Calculated properties

When the calcium–chlorine complex (CaZr–ClO) in monoclinic ZrO₂ (charge -2, spin 1/2, on the O site with 3 Zr at a mean 2.09 Å, about C1 symmetry, nucleus: Zr with 6 O at 2.05 to 2.29 Å and 1 Cl at 2.47 Å, with the most spin) is calculated with r2SCAN on HSE06 geometries (remark: not checked against measurements), the ⁹¹Zr nuclear quadrupole coupling constant (NQCC) is 29.3 MHz.